Crystal	Symmetry	Method	Magnetization M [μB per atom]
YMn8Al4	#119	r²SCAN	0.00
Ba2CdS3	Pnma	r²SCAN	0.00
MgZn2BeTe4	#121	r²SCAN+rVV10	0.00
Sr3CoO5	#140	r²SCAN+U	0.00